Simulation summary

| crystal | symmetry | functional | ΔHf [eV atom⁻¹] | measured |
|---|---|---|---|---|
| rhombohedral ScGaF₆ (scandium gallium fluoride) | #148 | PBE | -3.3 | - |
| brushite (CaHPO₄·2H₂O) | - | r2SCAN+rVV10 | -1.9 | formation enthalpy -576 kcal/mol for CaHPO4(H2O)2, or -1.921 eV/atom (298 K) |